DFT results

We ran hybrid DFT (HSE06) on LiPd5 (Cmmm) (remark: without LO-TO splitting) and found that its top optical phonon is 347 cm⁻¹.

We ran MACE-MPA-0 (machine-learned potential) on NiPd4 (I4/mmm) and found that its lowest optical phonon at the zone centre (negative if imaginary) is 86.94 cm⁻¹.

We ran PBEsol+DMFT on MnCaSi2O6 (R-3) ([11-20] axis strained by -3%, remaining dimensions unchanged) and found that its largest lasting moment of a d shell in the paramagnet is 4.860 μB and its largest instantaneous moment of a d shell is 4.874 μB.

We ran vdW-DF3-opt2 on Hf2TiS6 (C2/m) (remark: doubtful: it includes the strain energy of another functional's geometry) and found that its energy of formation is -1.65 eV per atom.